First-principles data

According to hybrid DFT (HSE06), triclinic potassium tin oxide (K2SnO2) in P-1, #2 has a theoretical Eg^dir of 2.22 eV.

According to DFT (r2SCAN), orthorhombic scandium hafnium germanide (Sc2Hf3Ge4) in Pnma, #62 (remark: the magnetic order is undecided) has a largest local moment of 0.14 Bohr magnetons, a saturation magnetization of 0.06 T, a magnitude of the spin polarisation of the Fermi-level density of states of 8 % and a ferromagnetic stabilization energy relative to the lowest competing magnetic order of 1 meV per magnetic atom.

According to DFT (r2SCAN), the (10-14) surface of Ni3C in R-3c (no spin) has an E_vac − EF of 4.7 eV.

According to DFT (r2SCAN), orthorhombic La-Pt-Ag compound LaPtAg in Cmcm, #63 has a net magnetic moment μ of 0.0 μB per atom.

According to a photodiode's simulation (drift-diffusion, with HSE06's gap and carriers and r2SCAN's spectrum), tetragonal silver zinc gallium oxide (AgZn2GaO4) in I-42m, #121 has a bandwidth-efficiency product of 0.00 GHz and a QE at 980 nm of 0.00 %.

At the r2SCANh level, LiNbO3-type zinc metastannate in R3c, #161 shows a theoretical bandgap of 3.0 eV. When it is measured, the band gap is 3.4 eV.

According to hybrid DFT (HSE06), monoclinic lithium silver chloride (LiAgCl4) in C2/c, #15 has a theoretical bandgap of 1.6 eV.

According to DFT (r2SCAN), hexagonal SrAl9ZrO15(BO3) in P63/m, #176 has a mean atomic volume of 9 A^3/atom.